First-principles data

Calculations on the reaction Si-Si + HF → Si-F + H-Si of one molecule with one Si-Si bond in a-SiC:H with 42 at.% H (modeled as Si40C44H60) (at one 2.4 Å bond picked for a low transition state, with the attacked Si bonded to 3 C and 1 Si, and the leaving Si to 3 C and 1 Si at angles of 96°, 101° and 118° to the bond, with the molecule beside it, before it reacts) with r2SCAN+rVV10 (remark: the glass is a bond-switching model) yield a Bader charge on Si at the site of attack of 2.09 e, a Bader charge on the leaving Si atom of 2.03 e, an AIM charge on the fluorine atom from the reactant molecule of -0.78 e and a Bader charge of the transferred hydrogen of 0.72 e.